Calculated properties

compound, symmetry, system, theory, remark, result
wurtzite ZnS, #186, "substitutional Ag on the Zn site, site fraction 1/18", r2SCAN, doubtful, cell spin magnetic moment 0.414 μB; largest local spin magnetic moment μ_spin 0.075 μB
cubic Ra2CuPoO6, #225, "neutral Cu monovacancy, 40-atom simulation cell", r2SCAN, -, DOS within ~0.4 eV of EF 0.424 states/eV per atom
tetragonal Ta2WAl, #123, "substitutional Zn on the Al site, site fraction 1/8", MACE-MPA-0 (machine-learned potential), -, substitution energy 0.4 eV
V2IrC, -, "(11-20)-oriented slab, thickness ≈ 7 Å, indices referred to the ordered cell, Ru substituted for the outermost Ir", PBEsol+DMFT, -, computed band-gap energy 0.0 eV
monoclinic ordered Mg0.5Cd0.5Se0.25Te0.75, #5, "neutral Te monovacancy (site 1 of 3), 32-atom simulation cell", DSH, -, computed largest spacing between adjacent energy levels near the Fermi level 2.496 eV; computed highest occupied to lowest unoccupied eigenvalue gap 2.496 eV
tetragonal Ba10Bi4O3, #139, "substitutional Pb on the Bi site (9-fold site), site fraction 1/8", HSE06, -, substitution energy 0.5 eV
monoclinic MoVS4, #8, "two-dimensional structure, 2L", SCAN+rVV10, -, WF 6.2 eV
PdZrSb2, -, "(100) film, about 8 Å thick (on the ordered crystal's own axes), with As for the outermost Sb", HSE06, doubtful, DOS within ~0.2 eV of EF 0.459 states/eV per atom
Sc3PdGa2, -, "(101)-oriented slab, ~9 Å thick ({310} of the parent cubic lattice), outermost Ga replaced by Al", MS-PBEl, -, WF 3.4 eV
LaRhPdSbAs, -, "(100) film, about 9 Å thick (on the ordered crystal's own axes), with Ni for the outermost Rh", HSE06, -, WF 4.1 eV
full-Heusler MgPd2Sb, -, "substitutional Bi on the Sb site, site fraction 1/8", optB88-vdW, doubtful: it includes the strain energy of another functional's geometry, substitution energy 0.5 eV
(110)-oriented tetragonal Ti4NbCN4 surface, #139, thickness t = 8.5 Å, PBEsol, -, DOS within ~0.2 eV of EF 0.459 states/eV per atom
Nb5Te, Cmmm, "(010) surface, 20.6 Å film", HSE06, doubtful: it includes the strain energy of another functional's geometry, γ_surf 3.0 J m⁻²
monoclinic W5Cr, #12, -, MACE-MPA-0 (machine-learned potential), -, bulk modulus B0 350 GPa
(010)-oriented monoclinic Mg6S5Se surface, #12, thickness t = 5.5 Å, WC, -, computed minimum direct energy gap 0.651 eV
orthorhombic Sc3S4, #65, "substitutional P on the S site (4-fold site), P doping level: 25%", r2SCAN, -, DOS within ~0.4 eV of EF 0.195 states/eV per atom
CaAl2O4, P21/m, "Rh substituting for Ca, 1 in 4", HSE06, -, a-axis length 5.543 Å; unit-cell parameter b 3.750 Å; unit cell dimension c 7.022 Å; mean dopant–neighbour distance over the 7 closest atoms 2.406 Å; relative change in volume per atom -0.873 %
orthorhombic AgCu4Al3, #51, "neutral interstitial B atom, 32-atom simulation cell", r2SCAN, -, maximum change in position of a host atom 0.600 Å
monoclinic Mg4Pd9AuP4, #8, two widely spaced dopants, optB88-vdW, doubtful: it includes the strain energy of another functional's geometry, pair interaction energy (negative = attractive) 0.667 eV
tetragonal Ta4Ni5Sn5, #82, "neutral interstitial Ar atom, vs. pure elements, 28 atoms/cell", r2SCAN, -, energy of formation 4.2 eV
beta-ZrSi, -, "substitutional Hf on the Zr site, site fraction 1/12", N12, -, DOS within ~0.4 eV of EF 0.339 states/eV per atom
trigonal BaLaPd2Ga2, #164, -, PBEsol, -, E_form -0.7 eV per atom
monoclinic ordered In0.5Ga0.5S, #11, -, HSE06, -, computed band-gap energy 1.6 eV
tetragonal PdNiGe, #129, "substitutional Pt on the Ni site, site fraction 1/8", PBEsol, -, substitution energy 0.2 eV